r2SCAN+rVV10 shifted to the HSE06 gap run on CsTl3Cl4 [Cmmm] finished: energy at which direct absorption first reaches 1 per micrometre = 3.70 eV, computed absorption threshold measured from the band-gap energy = 0.05 eV, energy at which direct absorption first reaches 10 per micrometre = 4.43 eV, direct absorption coefficient at 589 nm = 0.00 per μm, ideal solar cell efficiency for a 0.5 μm thick absorber with direct absorption only = 0.5 %
DFT-r2SCAN run on dizirconium carbide [Pnma] finished: V/N = 17.3 Å³ per atom
r2SCAN+U run on Mn₃OF₅ [P-1] finished: Vzz(O) = -9.24 ×10²¹ V/m², oxygen electric field gradient (EFG) asymmetry parameter = 0.02, absolute value of eQV_zz/h at the oxygen nucleus = 5.72 MHz, highest ν_NQR(O) = 1.72 MHz
DFT-HSE06 run on PaNiF₆ [Fm-3m] finished: computed direct gap Eg^dir = 3.80 eV
DFT-r2SCAN run on VMoAs2 [Pmc21] finished: shear modulus of elasticity = 92.6 GPa, tensile modulus = 225 GPa, Poisson's coefficient ν = 0.21, crystallographic density Dx = 7.71 g/cm^3, bulk modulus under hydrostatic loading = 129 GPa, universal anisotropic index = 0.72
DFT-r2SCAN run on AmAl₃LaO₇ [P2₁] finished: energy above hull (E_hull) = 7 meV/atom, cohesive energy per atom = 6.43 eV/atom, crystallographic density Dx = 5.85 g/cm^3, spin-orbit-corrected formation energy per atom = -3.344 eV/atom
r2SCAN+U run on PaNiKO₄ [Imma] finished: average volume of potassium atoms by Bader partitioning = 18.2 Å^3, average volume of nickel atoms by Bader partitioning = 10.6 Å^3, average volume of protactinium atoms by Bader partitioning = 16.8 Å^3, average volume of oxygen atoms by Bader partitioning = 15.1 Å^3
DFT-r2SCAN run on Cu2SiS3 [Cmc21] finished: CBM effective mass = 0.64 m0
DFT-r2SCAN run on La9B3C6I5 [Pmmn] finished: average volume of lanthanum atoms by Bader partitioning = 23.8 Å^3, average volume of boron atoms by Bader partitioning = 7.8 Å^3, average volume of carbon atoms by Bader partitioning = 19.0 Å^3, average volume of iodine atoms by Bader partitioning = 41.8 Å^3
DFT-HSE06 run on SrGeS₃ [C2/m] finished: computed direct gap Eg^dir = 3.30 eV, computed E_gap with SO coupling = 2.98 eV
DFT-r2SCAN run on Bi₂MnZr₃Sc₃ [P-62m] finished: nearest-neighbour Zr–Mn distance = 2.69 Å, nearest-neighbour Sc–Mn distance = 3.05 Å, nearest-neighbour Zr–Bi distance = 3.08 Å
DFT-r2SCAN run on InPt₄Ce [F-43m] finished: V/N = 18.4 Å³ per atom